Formula	Space group	Case	Functional	Result
wurtzite BP (10-10)	-	8.3 Å film	DFT-PBE	mean NN distance 1.907 Å; slab thickness between the outermost nuclei 6.487 Å; closest atom–atom distance 1.832 Å
tetragonal YOI	#129	2D sheet, 2 layers	PBE+D3(BJ)	mean NN distance 2.614 Å; z_max − z_min of the atomic positions 15.13 Å; mean spacing of neighbouring layers 9.133 Å
tetragonal LiBGeO4 (100)	#82	6.8 Å film	DFT-PBE	mean NN distance 1.585 Å; slab thickness between the outermost nuclei 5.694 Å; closest atom–atom distance 1.441 Å
Si3H	-	2D sheet, with F for the outermost H	DFT-PBE	mean NN distance 2.000 Å; z_max − z_min of the atomic positions 10.31 Å; nearest-neighbour separation between a substitutional atom and the host film 1.636 Å
rhombohedral Au-Ag compound AuAg (11-20)	#166	5.8 Å film	DFT-PBE	mean NN distance 2.818 Å; slab thickness between the outermost nuclei 4.292 Å; closest atom–atom distance 2.786 Å
tetragonal Ru-Co-Ni-Cu compound RuCoNiCu (100)	#119	7.1 Å film	DFT-PBEsol	mean NN distance 2.413 Å; slab thickness between the outermost nuclei 5.543 Å; closest atom–atom distance 2.369 Å
MnGe	P213	(001) surface, 9.5 Å film	DFT-PBE	mean NN distance 2.452 Å; slab thickness between the outermost nuclei 8.166 Å; closest atom–atom distance 2.416 Å
NiTe	R-3m	sheet, 1 layer	PBE+D3(BJ)	mean NN distance 2.490 Å; z_max − z_min of the atomic positions 3.765 Å; a 3.773 Å